With r2SCAN+rVV10, we obtain for an YIr3(100) slab (space group #12) (12.9 Å film) a WF of 4.45 eV. With r2SCAN+SOC, we obtain for the (110) surface of Y2SbTe (space group P4/mmm) (15.3 Å film) a WF of 3.16 eV. With DFT (r2SCAN), we obtain for a two-dimensional structure of MnGeS4 (space group #12) (2 layers) a WF of 6.43 eV. With r2SCAN+SOC, we obtain for a CaScTiPt2(100) slab (space group #119) (10.9 Å film) a WF of 3.41 eV.